[WC] TaNb₂W₅ [Amm2, orthorhombic]: average DOS within approximately ±0.4 eV of the Fermi level = 0.529 states/eV per atom
[rVV10] Mo₂TaVSe₈ [Pmm2, orthorhombic]: average DOS within approximately ±0.4 eV of the Fermi level = 0.574 states/eV per atom, electron spin polarization in an energy window around EF = -7.00 %, maximum site-projected spin moment = 0.543 μB